r²SCAN run on Gd₃O₄ (P3̄m1, No. 164) (remark: the magnetic order is undecided) finished: largest atomic moment = 7.61 μB, magnetisation = 0.15 T, size of the spin polarisation at Fermi level = 0.00 %, lead of parallel spins over the best other order = -6 meV per magnetic atom
r²SCAN run on Pd₈NiSr₃ (R3m, No. 160) (remark: the magnetic order is undecided) finished: largest atomic moment = 1.00 μB, magnetisation = 0.08 T, size of the spin polarisation at Fermi level = 41 %, lead of parallel spins over the best other order = -1 meV per magnetic atom
r²SCAN+U run on ScNi₂ErO₅ (Pmc2₁, No. 26) (remark: 4f moments left out) finished: largest atomic moment = 1.64 μB, magnetisation = 0.00 T, lead of parallel spins over the best other order = -46 meV per magnetic atom
r²SCAN run on InNiPt₂ (P4/mmm, No. 123) (remark: the magnetic order is undecided) finished: largest atomic moment = 0.62 μB, magnetisation = 0.00 T, size of the spin polarisation at Fermi level = 0.00 %, lead of parallel spins over the best other order = -3 meV per magnetic atom
r²SCAN+U run on B-site ordered inverse spinel Fe₂NiO₄ (P4₁22, No. 91) finished: largest atomic moment = 3.94 μB, magnetisation = 0.32 T, lead of parallel spins over the best other order = -208 meV per magnetic atom [experiment: Fe2NiO4 (inverse spinel, Fd-3m): ordered moment = 4.86 μB (for Fe, tetrahedral A site, neutron diffraction); Fe2NiO4 (spinel, Fd-3m): saturation magnetisation = 0.339 T (298 K)]
r²SCAN run on Ti₃B₂ (Cmmm, No. 65) (remark: the magnetic order is undecided) finished: largest atomic moment = 0.24 μB, magnetisation = 0.00 T, size of the spin polarisation at Fermi level = 0.00 %, lead of parallel spins over the best other order = -1 meV per magnetic atom
r²SCAN+U run on Li11Cr3Ti4O18 (C2/m) finished: largest atomic moment = 2.42 μB, magnetisation = 0.00 T, lead of parallel spins over the best other order = -40 meV per magnetic atom
r²SCAN+rVV10 run on Nb₂TaMnS₆ (P6₃/mcm, No. 193) finished: largest atomic moment = 4.08 μB, magnetisation = 0.28 T, size of the spin polarisation at Fermi level = 51 %, lead of parallel spins over the best other order = 13 meV per magnetic atom
r²SCAN run on Cu5MoO4 (P-1) finished: largest atomic moment = 0.66 μB, magnetisation = 0.00 T, size of the spin polarisation at Fermi level = 0.00 %, lead of parallel spins over the best other order = -14 meV per magnetic atom
r²SCAN run on Ti8Si (P6/mmm) finished: largest atomic moment = 0.46 μB, magnetisation = 0.00 T, size of the spin polarisation at Fermi level = 0.00 %, lead of parallel spins over the best other order = -11 meV per magnetic atom
r²SCAN+rVV10 run on SnVO3F (P21/c) (remark: the magnetic order is undecided) finished: largest atomic moment = 1.54 μB, magnetisation = 0.34 T, size of the spin polarisation at Fermi level = 100 %, lead of parallel spins over the best other order = 0.0 meV per magnetic atom
r²SCAN run on CoFe₄Li₄As₅ (P4/n, No. 85) (remark: the magnetic order is undecided) finished: largest atomic moment = 2.77 μB, magnetisation = 0.00 T, size of the spin polarisation at Fermi level = 0.00 %